First-principles data

| Compound | System | Method | Remark | Binding energy of the occupied level numbered 25 from the HOMO, degenerate sets counted once [eV] |
|---|---|---|---|---|
| gaseous Rh(cod) | name: (1,5-cyclooctadiene)rhodium | G0W0@ωB97X-D3(BJ)//ωB97X-D3(BJ) | not checked against measurements | 25.5 |